A Si atom (bonded to 3 O at 1.63 to 1.66 Å and 1 Si at 2.47 Å; 1.4 Å from the defect's centre; 5.7 Å into the amorphous SiO2 from the interface) at an O vacancy (charge 0; 4.9 Å into the amorphous SiO2 from the interface) in a stack of interface model of monoclinic HfO2(001) on a-SiO2 was studied in HSE06 ΔSCF (remark: atoms' shifts narrowly missed their lab check; one small model of the interface; the frozen core made Si's shifts 12% too large in test molecules), where its change in the same atom's Si 2p binding energy on introducing the defect equals -0.63 eV.
Within PBEsol ΔSCF on HSE06 geometries, a Si atom (bonded to 3 Si at 2.35 to 2.55 Å and 1 Ge at 2.47 Å; 2.1 Å from the defect's centre; 7.8 Å into the Si0.75Ge0.25 from the interface) at a Si vacancy (charge -2; 8.9 Å into the Si0.75Ge0.25 from the interface) in a stack of SiO2 on Si0.75Ge0.25(001) pseudomorphic to Si (remark: atoms' shifts narrowly missed their lab check; one small model of the interface; the alloy is an ordered stand-in; the frozen core made Si's shifts 12% too large in test molecules) is found to have a change in the same atom's Si 2p binding energy on introducing the defect of -0.73 eV, an initial-state contribution to the Si 2p core-level shift relative to the same atom without the defect of -0.58 eV and a screening part of the defect-induced Si 2p core-level shift (same atom, with vs. without the defect) of -0.15 eV.
Within HSE06 ΔSCF on r²SCAN geometries, a defect pair of C-site B and C-site S in 4H-SiC (4H polytype, charge +1, on the C site with 4 Si at 1.89 Å and the C site with 4 Si at 1.88 to 1.90 Å, atom: Si with 2 C at 1.85 Å, 1 B at 1.87 Å and 1 S at 2.20 Å, 1.9 Å from the defect) (remark: such values missed their lab check; the frozen core may make Si's shifts 10 to 20% too large) is found to have a Si 2p XPS chemical shift vs. the equivalent site in the defect-free crystal of 0.21 eV and a Si 2p core-level shift with respect to the site-averaged pristine bulk value of 0.19 eV.
Within PBEsol ΔSCF on HSE06 geometries, a Si atom (bonded to 3 O at 1.61 to 1.72 Å and 1 C at 1.79 Å; 3.0 Å from the defect's centre; 0.4 Å into the amorphous SiO2 from the interface) at Si on C's site (charge +2; 2.6 Å into the 4H-SiC from the interface) in a stack of SiO2 on a 4H-SiC(11-20) substrate (remark: atoms' shifts narrowly missed their lab check; one small model of the interface; includes a wider rearrangement of the stack; atoms move off their sites; the frozen core made Si's shifts 12% too large in test molecules; not converged with the cell's size) is found to have a change in the same atom's Si 2p binding energy on introducing the defect of 3.08 eV and an initial-state contribution to the Si 2p core-level shift relative to the same atom without the defect of 2.63 eV.